Simulation summary

SCAN+rVV10 predicts that Ni7Sn (P-6m2) (-2.4% biaxial strain in the (0001) plane) has a net magnetic moment μ of 0.44 μ_B/atom.